DFT results

compound, space group, theory, density of states within about 0.4 eV of the Fermi energy [states/eV per atom]
FeB-type TiSi, Pnma, PBE, 0.421